DFT results

monoclinic Ga₂Ge in #12 | LDA (remark: doubtful: it includes the strain energy of another functional's geometry) | ΔEf: 0.13 eV/atom
tetragonal ZrSi₂Ge in #139 | PBEsol | near-Fermi-level density of states (DOS, window half-width ≈ 0.2 eV): 0.519 states/eV per atom | mean Fermi speed: 5.456 10⁵ m/s | C11: 157.5 GPa | C12: 147.4 GPa | C13: 64.19 GPa | C33: 171.0 GPa
orthorhombic CdSrBaSb₂ in #36 | rev-vdW-DF2 (remark: doubtful: it includes the strain energy of another functional's geometry) | ΔEf: -0.91 eV/atom
cubic BaRbP in #216 | MGGAC | average electron effective mass: 1.07 m_e
tetragonal NiPdGe in #129, -0.75% biaxial strain in the (110) plane | PBEsol | calculated VBM–CBM gap: 0.00 eV
rhombohedral Ag₃Rb₂FrAs₂ in #166, on the lattice of FrRb2Ag3P2 | r²SCAN | lowest q = 0 optical phonon frequency ν_opt (minus sign if imaginary): 47.01 cm-1 | orientationally averaged electronic relative permittivity εr,∞: 6.891 | directionally averaged long-wavelength refractive index: 2.625
zinc-blende AlP in #216 | BLYP | atomic volume: 22.0 A^3/atom
monoclinic Cd₂ZnMgTe₄ in #6 | PBEsol (remark: doubtful) | directionally averaged long-wavelength refractive index: 2.842
SrBeAsH in P3m1 | GLLB-SC | calculated smallest valence-to-conduction band gap at the same k-point: 3.703 eV
trigonal Hg₂Cd₃MgSe₆ in #156 | PET-OMAD-S (machine-learned potential) | B0: 50 GPa
hexagonal VW₃C₄ in #187 | r²SCAN | e-ph resistivity at 300 K (I ∥ ab): 31.69 uOhm cm | c-axis resistivity due to electron-phonon scattering at 300 K: 148.2 uOhm cm | λ: 0.469 | mean free path of electrons at 300 K: 6.551 nm
BeCd2ZnTe4 in R3m, +1% biaxial strain in the (0001) plane | MS0 | calculated smallest valence-to-conduction band gap at the same k-point: 1.317 eV
GaAl3PAs3 in Cm, -1% biaxial strain in the (010) plane | PBEsol | static dielectric constant: 11.9
cubic Zn₄MoZr in #216 | HSEsol | calculated VBM–CBM gap: 0.00 eV
orthorhombic Nb₂VTiN₂ in #44, on the lattice of TiVMo2N2 | r²SCAN | average nearest-neighbour interatomic distance: 2.034 Å | mean distance between the niobium site and the 3 closest atoms: 2.087 Å
orthorhombic TlSbS₃ in #36 | PET-OMat-S+D3(BJ) (machine-learned potential) | B0: 37 GPa
tetragonal RhCuScSi₂ in #119 | SevenNet-l3i5 (machine-learned potential) | lowest q = 0 optical phonon frequency ν_opt (minus sign if imaginary): 131.3 cm-1
scheelite-type VLuO₄ in #88, +1% biaxial strain in the (110) plane, other dimensions held | PET-MAD-S 1.6 (machine-learned potential) | strain-induced change in total energy: 2.345 meV/atom | mean in-plane normal stress in the tension-positive convention: 3.235 GPa
AgAuCl4 in C2/c, +2% biaxial strain in the (001) plane, other dimensions held | SOGGA11-X | calculated smallest valence-to-conduction band gap at the same k-point: 3.889 eV
hexagonal TaYB₄ in #191 | LDA (VWN)+SOC | calculated VBM–CBM gap: 0.00 eV
AgSbS in C2/m, at 4.5 GPa | PBEsol (remark: without LO-TO splitting) | highest Γ-point phonon frequency: 267 cm-1
monoclinic GaCl in #12, +3.6% shear strain between [100] and [010] | rVV10 (remark: doubtful: it relaxed to a cell whose proportions differ from the given one's by over 8%) | lowest q = 0 optical phonon frequency ν_opt (minus sign if imaginary): 50.60 cm-1
tetragonal Ir₂SrAs₂ in #139 | PBEsol | near-Fermi-level density of states (DOS, window half-width ≈ 0.2 eV): 0.417 states/eV per atom | arithmetic mean of the Voigt and Reuss shear moduli: 26.26 GPa | Young's modulus E in the Hill approximation: 72.52 GPa | C11: 206.6 GPa | C12: 97.98 GPa | C13: 64.21 GPa
trigonal In₂LaNC₂ in #164 | PBEsol (remark: without LO-TO splitting) | highest Γ-point phonon frequency: 456 cm-1